First-principles data

[GGA-PBEsol] In1 Mg1 Sc2 [#225]: electron-phonon resistivity at 300 K = 27.8 μΩ·cm
[optPBE-vdW] Cu1 Sb1 Zn1 [#63]: mean atomic volume = 20.2 Å³ per atom
[DD-r2SCANH] ZnSiO3 (zinc metasilicate) [#161]: calculated minimum vertical band gap = 7.306 eV
[GGA-PBEsol] InN [F-43m], +2% uniaxial strain along [110], other dimensions held: calculated bandgap energy = 0.00 eV [experimental value: unstrained InN (zincblende, F-43m): band gap 0.61 eV (direct)]
[RPA@r2SCAN] As1 Cu1 O1 Pd1 [#129]: formation energy from the elements = -0.27 eV atom⁻¹
[evGW@r2SCAN] Mg1 O2 Zn1 [#123], 3 + 3 superlattice: calculated bandgap energy = 4.82 eV [experimental value: Mg0.5Zn0.5O (alloy): band gap 4.5 eV (film, metastable solid solution)]
[GGA-PBEsol] HfZrMoIr [F-43m]: second-order elastic constant C44 = 76.11 GPa, ħω_p (directional average) = 5.451 eV, direction-averaged resistivity scaling figure of merit (ρ0λ) = 8.608 10⁻¹⁶ Ω m², Poisson's ratio (Voigt–Reuss–Hill average) = 0.307, polycrystalline longitudinal sound velocity = 4.868 km/s, transverse sound velocity vt of the polycrystalline aggregate = 2.568 km/s
[MACE-MPA-0 (machine-learned potential)] BeCuAgGeS4 [I-4]: bulk modulus = 69 GPa